hydroxylated α-cristobalite SiO2(101) with 4.9 single silanols per nm², reaction O-Hf(C5H5)(NMe2)2* + H2 → O-HfH(C5H5)(NMe2)* + HNMe2 (co-reactant's ligand exchange; following O-H* + HfCp(NMe2)3 → O-Hf(C5H5)(NMe2)2* + HNMe2; the grafted Hf is bonded to one O of the surface), 1.63 nm² cell by rev-vdW-DF2//r²SCAN+rVV10 (remark: r2SCAN+rVV10 missed its lab check on barriers; a lower path may exist; other bonds change too) => reverse barrier (from the adsorbed products) 0.93 eV, overall barrier (largest rise from any state to a later one, desorption included) 1.09 eV
otherwise clean Si(001)-2×1, strained by −3.0% in its plane, reaction SiH2* → SiH* + H* (decomposition of an adsorbed fragment; the group's H moves to a surface Si atom that is bonded to its site) bridging neighbouring atoms of two dimers in one row (Si and Si), 2.22 nm² cell by rev-vdW-DF2//r²SCAN+rVV10 (remark: r2SCAN+rVV10 missed its lab check on barriers; a spin crossing wasn't calculated; a state with two lone dangling bonds may have a lower, spin-polarized form; its electronic state is in doubt) => reverse barrier 0.64 eV